When a neutral Na vacancy (site 2 of 2) in Na2LaBiTe4 in P2/m (32-atom cell) is calculated with DFT-r2SCAN, the theoretical largest Eg near the Fermi energy is 1.627 eV and the theoretical energy separation between the highest filled and lowest empty states is 0.000 eV.